First-principles data

When InAl5As3Sb3 in P3m1 (biaxial ε∥ = -0.5%, (11-20) plane) is calculated with PBEsol (remark: without LO-TO splitting), the top zone-centre optical mode is 369 1/cm.